Compound & Method & Remark & Result \\
\hline
the reaction Si(CH3)2(OC(CH3)(CHC(CH3)(O)))* → Si(CH3)(OC(CH3)(CHC(CH3)(O)))* + CH3* on Ru(0001) & r2SCAN+rVV10//rev-vdW-DF2 & the same calculation in rev-vdW-DF2 missed its lab check & reaction barrier measured from the adsorbed reactant 0.28 eV \\
CH₃Cl* → CH₃* + Cl* on Mo(110) & RPBE//rev-vdW-DF2 & - & reaction barrier measured from the adsorbed reactant 0.28 eV; saddle-point energy with respect to the gaseous reactant 0.27 eV \\